DFT results

compound	space group	case	functional	remark	result
BrCl2HRb4	P2/m	-0.5% [100] uniaxial strain	evGW@r²SCAN	-	calculated smallest direct gap 7.173 eV
In2SSe	Cm	-1% [010] uniaxial strain	r²SCAN+D4	-	calculated smallest direct gap 1.854 eV
Ca2In4SO7	R3m	-	evGW0@r²SCAN	-	calculated smallest direct gap 3.197 eV
Zn2SnSiSbP3	P1	-	SCAN0	-	calculated smallest direct gap 2.233 eV
Mg2AlNbO6	R3	-	HISS	-	calculated smallest direct gap 6.559 eV; direction-averaged hole mass m_h (harmonic mean) 1.596 m₀
ClI3Rb2Zn	Immm	-	hybrid DFT (HSE06)	-	calculated smallest direct gap 2.797 eV
Ag2S3Si	Cc	-	AM05	-	calculated smallest direct gap 1.489 eV
InBNAs	Amm2	-	sX-LDA	-	calculated smallest direct gap 1.479 eV
GaInNa2S4	I-4	-	SCAN0	-	calculated smallest direct gap 4.312 eV
AuAlS2	C2/c	-1.5% biaxial strain in the (001) plane	rev-vdW-DF2	-	calculated smallest direct gap 1.210 eV
InO6ScW	P-31c	-	DFT-LDA	-	calculated smallest direct gap 2.726 eV
ClLuO4Sb2	P4/mmm	(100) in-plane biaxial strain of +2.4%, no out-of-plane cell relaxation	DFT-LDA	-	calculated smallest direct gap 1.477 eV
Cl2InK	R-3m	-	DFT-LDA	doubtful: it relaxed to a cell whose proportions differ from the given one's by over 8%	calculated smallest direct gap 0.675 eV
Mg2SeTe	P4/mmm	-	r²SCAN50	-	calculated smallest direct gap 3.987 eV
Ti2Pt2GeSi	R3m	-1.5% uniaxial strain along [0001]	AM05	-	calculated smallest direct gap 1.154 eV
HgO6Sn2Zn	R3	-	hybrid DFT (HSE06)	-	calculated smallest direct gap 2.083 eV
Hg2MgTe5Zn2	R3m	-	r²SCAN+D3(BJ)-ATM	-	calculated smallest direct gap 0.652 eV
AlB5N6	P3m1	biaxially strained by +1.5% in the (0001) plane	DD-RSH-CAM	-	calculated smallest direct gap 7.504 eV
Cl2I4Rb2Zr	C2/m	(001) in-plane biaxial strain of +1.5%, no out-of-plane cell relaxation	DD-r²SCANH+SOC	-	calculated smallest direct gap 4.133 eV
Rb2TeBr4I2	C2/m	-	GW (G₀W₀@HSE06)	-	calculated smallest direct gap 3.516 eV
Au2Cs3P2Rb	Pm	-	revM11	-	calculated smallest direct gap 5.494 eV
Cs4AuBr3	Cmmm	-	DFT-LDA	-	calculated smallest direct gap 3.395 eV
KCd2AlSe4	I-4	at 2 GPa	GLLB-SC	-	calculated smallest direct gap 2.516 eV
GeS2Sr	Pm	-	ωB97X	-	calculated smallest direct gap 5.386 eV